Simulation summary

According to r2SCAN molecular dynamics, a recoiling O atom in SiO2 (α-quartz structure, bonded to 2 Si, 180-atom cell at 0 K, kicked along [1 -0.75 -0.25 0.2], 66° from pointing at a bonded neighbour, on a line that passes 1.4 Å from the O atom 3.0 Å ahead, one trajectory after a recoil of 17.2 eV) (remark: may be off, as a trajectory didn't conserve energy well) has a distance of the struck atom from its site (at 29 fs) of 2.74 Å, a distance of the struck atom from its site (at 41.4 fs) of 3.26 Å, a distance of the struck atom from its site (at 64.2 fs) of 3.69 Å, a distance of the struck atom from its site (at 94.18 fs) of 3.92 Å, a distance of the struck atom from its site (at 138.39 fs) of 3.64 Å and a distance of the struck atom from its site (at 207.98 fs) of 3.36 Å.
At the r2SCAN molecular dynamics level, a lattice Si atom given an initial recoil energy in elemental silicon in Fd-3m (single 11.9 eV recoil along [-0.33 -0.95 -1] in a 144-atom cell at 0 K, 4-fold Si coordination, launched 49° from the vector to a bonded neighbour, initial line of flight passing 0.9 Å from the Si atom 3.7 Å ahead) shows a distance of the struck atom from its site (at 3.75 fs) of 0.34 Å, a distance of the struck atom from its site (at 5.03 fs) of 0.45 Å, a distance of the struck atom from its site (at 7.68 fs) of 0.67 Å, a distance of the struck atom from its site (at 11.95 fs) of 1.00 Å, a distance of the struck atom from its site (at 16.59 fs) of 1.33 Å and a distance of the struck atom from its site (at 24.95 fs) of 1.87 Å.
At the r2SCAN molecular dynamics level, a recoiling N atom in AlN in P63mc (wurtzite structure, bonded to 4 Al, 192-atom cell at 0 K, kicked along [-0.37 1 -0.63 0.32], 20° from pointing at a bonded neighbour, on a line that passes 0.7 Å from the Al atom 1.8 Å ahead, one trajectory after a recoil of 39.1 eV) shows a distance of the struck atom from its site (at 26.28 fs) of 2.64 Å, a distance of the struck atom from its site (at 38.49 fs) of 2.65 Å, a distance of the struck atom from its site (at 58.23 fs) of 2.44 Å, a distance of the struck atom from its site (at 88.74 fs) of 2.11 Å, a distance of the struck atom from its site (at 129.55 fs) of 2.10 Å and a distance of the struck atom from its site (at 196.36 fs) of 3.02 Å.
At the r2SCAN molecular dynamics level, a recoiling O atom in HfO2 (monoclinic baddeleyite structure, axes a < b < c, β = 99°, bonded to 4 Hf, 192-atom cell at 0 K, kicked about 3° off [010], 48° from pointing at a bonded neighbour, on a line that passes 0.4 Å from the O atom 2.7 Å ahead, one trajectory after a recoil of 24.8 eV) (remark: may be off, as a trajectory didn't conserve energy well) shows a distance of the struck atom from its site (at 2.6 fs) of 0.45 Å, a distance of the struck atom from its site (at 3.91 fs) of 0.66 Å, a distance of the struck atom from its site (at 5.92 fs) of 0.97 Å, a distance of the struck atom from its site (at 8.84 fs) of 1.36 Å, a distance of the struck atom from its site (at 12.27 fs) of 1.74 Å and a distance of the struck atom from its site (at 18.71 fs) of 2.29 Å.
At the r2SCAN molecular dynamics level, a lattice Si atom given an initial recoil energy in carborundum in P63mc (one simulation of a 20.6 eV primary knock-on atom with 4 bonds to C on one of the crystallographically distinct 4H sites, supercell of 192 atoms at 0 K, launched in the [1 -0.01 -0.99 -0.23] direction, 4° from head-on to a bonded atom, along a line missing the carbon atom 1.9 Å ahead by 0.1 Å) shows a distance of the struck atom from its site (at 3.78 fs) of 0.44 Å, a distance of the struck atom from its site (at 5.7 fs) of 0.62 Å, a distance of the struck atom from its site (at 7.75 fs) of 0.77 Å, a distance of the struck atom from its site (at 11.5 fs) of 0.92 Å, a distance of the struck atom from its site (at 16.66 fs) of 1.01 Å and a distance of the struck atom from its site (at 25.39 fs) of 1.03 Å.
According to r2SCAN molecular dynamics, a lattice Si atom given an initial recoil energy in trisilicon tetranitride (β-Si3N4 prototype, PKA CN = 4 (N), N = 182 atoms, T = 0 K, v_0 at ≈3° to [11-20] and 25° to a PKA→neighbor bond, impact parameter b = 0.7 Å for N 1.6 Å downrange, E_PKA = 39.1 eV, single run) has a distance of the struck atom from its site (at 3.43 fs) of 0.54 Å, a distance of the struck atom from its site (at 4.84 fs) of 0.74 Å, a distance of the struck atom from its site (at 7.18 fs) of 0.99 Å, a distance of the struck atom from its site (at 11.37 fs) of 1.34 Å, a distance of the struck atom from its site (at 16.87 fs) of 1.75 Å and a distance of the struck atom from its site (at 24.65 fs) of 2.21 Å.
According to r2SCAN molecular dynamics, a recoiling Al atom in Al2O3 (corundum structure, bonded to 6 O, 190-atom cell at 0 K, kicked along [1 -0.81 -0.19 -0.49], 39° from pointing at a bonded neighbour, on a line that passes 0.7 Å from the Al atom 3.1 Å ahead, one trajectory after a recoil of 56.3 eV) has a distance of the struck atom from its site (at 36.41 fs) of 3.07 Å, a distance of the struck atom from its site (at 55.72 fs) of 3.38 Å, a distance of the struck atom from its site (at 80.71 fs) of 3.34 Å, a distance of the struck atom from its site (at 121.38 fs) of 2.71 Å, a distance of the struck atom from its site (at 182.13 fs) of 1.61 Å and a distance of the struck atom from its site (at 273.12 fs) of 1.29 Å.
According to r2SCAN molecular dynamics, a lattice Si atom given an initial recoil energy in GeSi in F-43m (one 11.9 eV recoil event along [0.27 -0.77 1] in a 144-atom cell at 0 K, 4-fold coordinated by Ge, launched 48° from the vector to a bonded neighbour, initial line of flight passing 1.0 Å from the Si atom 3.8 Å ahead) has a distance of the struck atom from its site (at 37.53 fs) of 2.59 Å, a distance of the struck atom from its site (at 55.14 fs) of 3.29 Å, a distance of the struck atom from its site (at 83.97 fs) of 3.98 Å, a distance of the struck atom from its site (at 123.71 fs) of 4.73 Å, a distance of the struck atom from its site (at 188.3 fs) of 4.97 Å and a distance of the struck atom from its site (at 277.73 fs) of 4.83 Å.